First-principles data

Within LAK, neutral antisite zirconium on the hafnium sublattice (ZrHf) in HfZr2S4Se2 (P-3m1) (63 atoms per supercell, pure elements as reference) (remark: doubtful: it includes the strain energy of another functional's geometry) is found to have a formation energy of 0.09 eV.
Within DFT-PBEsol, a neutral O interstitial in AgS2 (P2/c) (24-atom cell, S-rich) is found to have a formation energy of -0.74 eV.
Within PET-OMat-S (machine-learned potential), a neutral copper vacancy (VCu) (next to 4 Al, 7 Cu and 3 Ru) in Ru-Cu-Al compound Ru2Cu7Al3 (P3m1) (36 atoms per supercell, pure elements as reference) is found to have a formation energy of 0.41 eV.
Within DFT-r2SCAN, a neutral Y vacancy in Mg3Y3PtPd2 (P31m) (54-atom cell, from the pure elements) is found to have a formation energy of 2.66 eV.
Within DFT-PBEsol, a neutral Ga-on-V antisite (site 1 of 2) in HfV6Ga6 (Immm) (26-atom cell, from the pure elements) (remark: doubtful: it relaxed to a cell whose proportions differ from the given one's by over 8%) is found to have a formation energy of -0.11 eV.
Neutral antisite germanium on the silicon sublattice (GeSi) in ordered Sn0.5GeSi1.5N4 (R3m) (28 atoms per supercell, pure elements as reference) was studied in DFT-PBEsol, where its formation energy equals 2.56 eV.
Within SevenNet-0 (machine-learned potential), neutral interstitial aluminum (Al_i) in Ir-Al compound Ir2Al3 (P-3m1) (in the aluminum-rich limit, using a cell of 45 atoms) is found to have a formation energy of -0.64 eV.
Within PET-OMAD-S (machine-learned potential), a neutral strontium vacancy (VSr) in Sr2Pd4GeBi3 (P-4m2) (30 atoms per supercell, pure elements as reference) is found to have a formation energy of 3.13 eV.
A neutral bismuth vacancy (VBi) (next to 8 Bi and 4 Ca) in Ca-In-Bi compound Ca2InBi5 (I4/mmm) (32 atoms per supercell, pure elements as reference) was studied in DFT-r2SCAN, where its formation energy equals -0.02 eV.
Within rVV10, neutral antisite selenium on the tellurium sublattice (SeTe) (site 3 of 3) in Sb2SeTe2 (P-1) (30 atoms per supercell, pure elements as reference) is found to have a formation energy of -0.29 eV.
Within rev-vdW-DF2, a neutral oxygen vacancy (VO) (site 1 of 2) in ordered Ba0.5Sr0.5WO4 (I-4m2) (36 atoms per supercell, pure elements as reference) (remark: doubtful: it includes the strain energy of another functional's geometry) is found to have a formation energy of 5.36 eV.
Neutral antisite molybdenum on the sulfur sublattice (MoS) (site 5 of 8) in TaWMo2S8 (tantalum tungsten molybdenum sulfide) (Pm) (24 atoms per supercell, pure elements as reference) was studied in SOGGA11 (remark: doubtful: it includes the strain energy of another functional's geometry), where its formation energy equals 3.11 eV.
A neutral sulfur vacancy (VS) (site 3 of 4) in ZrMoS4 (zirconium molybdenum sulfide) (P-3m1) (48 atoms per supercell, pure elements as reference) was studied in DFT-r2SCAN (remark: doubtful: it includes the strain energy of another functional's geometry), where its formation energy equals 3.54 eV.
Within DFT-HSE06, a neutral Ga vacancy (site 2 of 2) in InGaN2 (Cc) (32-atom cell, from the pure elements) (remark: doubtful: it includes the strain energy of another functional's geometry) is found to have a formation energy of 7.62 eV.
Within PET-OMat-S (machine-learned potential), a neutral aluminum vacancy (VAl) (site 3 of 3) in Mg-Al compound Mg5Al9 (R-3m) (in the magnesium-rich limit, using a cell of 56 atoms) is found to have a formation energy of 0.55 eV.
A neutral nickel vacancy (VNi) (next to 6 Co, 3 In and 2 Sb) in Co2Ni2InSb (cobalt nickel indium antimonide) (P-6m2) (36 atoms per supercell, pure elements as reference) was studied in DFT-r2SCAN (remark: not the ground state; doubtful), where its formation energy equals -0.37 eV.
Within DFT-r2SCAN, a neutral O vacancy (next to 1 Pb and 2 Ti) in TiPbO4 (I41md) (24-atom cell, from the pure elements) (remark: doubtful: the cell's symmetry or starting geometry may have kept it from a lower structure) is found to have a formation energy of 1.41 eV.
A neutral Zr-on-Hf antisite (site 4 of 4) in Hf4ZrS8Te2 (P3m1) (45-atom cell, from the pure elements) was studied in DFT-r2SCAN (remark: doubtful: it includes the strain energy of another functional's geometry), where its formation energy equals -0.11 eV.
Neutral interstitial iridium (Ir_i) in Ir2HgO6 (iridium mercury oxide) (P-31m) (27 atoms per supercell, pure elements as reference) was studied in DFT-PBEsol (remark: doubtful), where its formation energy equals 0.84 eV.
Within MACE-MPA-0 (machine-learned potential), a neutral oxygen vacancy (VO) (site 2 of 2) in ScGe2TaO8 (I-4) (24 atoms per supercell, pure elements as reference) is found to have a formation energy of 3.75 eV.
Neutral antisite titanium on the niobium sublattice (TiNb) (4-fold site) in ZnTiNb2O8 (zinc titanium niobium oxide) (P2) (24 atoms per supercell, pure elements as reference) was studied in MACE-MPA-0+D3(BJ) (machine-learned potential) (remark: doubtful: the cell's symmetry or starting geometry may have kept it from a lower structure), where its formation energy equals 0.26 eV.
Within DFT-r2SCAN, a neutral Si vacancy in CaAlSiN3 (P21) (36-atom cell, from the pure elements) is found to have a formation energy of 11.57 eV.
A neutral lead vacancy (VPb) in La2PbI2 (lanthanum lead iodide) (R-3m) (35 atoms per supercell, pure elements as reference) was studied in r2SCAN+rVV10 (remark: doubtful: it includes the strain energy of another functional's geometry), where its formation energy equals 3.15 eV.
A neutral Se vacancy (site 2 of 2) in Cd5Zn5S8Se2 (Cm) (40-atom cell, from the pure elements) was studied in r2SCAN+D3(BJ) (remark: doubtful: it includes the strain energy of another functional's geometry), where its formation energy equals 3.35 eV.